Computed values

Within MACE-MPA-0 (machine-learned potential), Zr substituting for Y in Mg3YPd4 (P4/mmm) (1 in 4) is found to have a substitution energy E_sub of 0.46 eV. The (010) surface plane of RbK2Cl3 (Immm, no. 71) (9.5 Å thick film) was studied in LDA, where its IP equals 6.34 eV. Aluminum-site indium (next to 6 Al, 2 Cu, 4 Ni and 2 Pt) in PtNi2Cu3Al6 (I4mm, no. 107) (16.7% In substitution) was studied in rVV10, where its electronic DOS in a window of about ±0.4 eV centered on the Fermi energy equals 0.281 states/eV per atom. Within PBEsol, the (001) surface plane of CoNiSi2 (P21, no. 4) (13.3 Å thick film) is found to have a work function Φ of 4.83 eV. A (110) film of Nb8Mo (about 14 Å thick) was studied in r2SCAN, where its electronic DOS in a window of about ±0.2 eV centered on the Fermi energy equals 1.211 states/eV per atom. Within PBEsol, Na3LuCl6 (R-3, no. 148) is found to have a lowest zone-center optical phonon frequency (negative if imaginary) of 73.25 cm⁻¹, an average ε∞ of 2.712, an orientationally averaged refractive index in the long-wavelength limit of 1.647 and a birefringence (ne − no) of 0.040. Within MACE-MPA-0 (machine-learned potential), FeIr2Ni8 (C2/m, no. 12) is found to have an incompressibility of 241 GPa. Within HSE06, a neutral iron antisite on the lithium site in LiLa2FeO6 (R-3, no. 148) (pure-element reservoirs, 40-atom supercell) (remark: not the ground state; doubtful: it includes the strain energy of another functional's geometry) is found to have an energy of formation of -1.34 eV. Ca2La2AlGaS8 (Pm, no. 6) was studied in PBEsol, where its electron effective mass m* equals 0.52 m_e. Mo5Al3 (I4/mcm) was studied in vdW-DF3-opt2, where its electronic DOS in a window of about ±0.4 eV centered on the Fermi energy equals 0.614 states/eV per atom. Within r2SCAN, Y3Ni2CuAl3 (P-62m) is found to have a volume of 18.3 Å³/atom. Cobalt-site aluminum in MgLa2CoC (P4/mmm, no. 123) (sublattice concentration 1/6) was studied in r2SCAN+rVV10, where its electronic DOS in a window of about ±0.4 eV centered on the Fermi energy equals 0.644 states/eV per atom.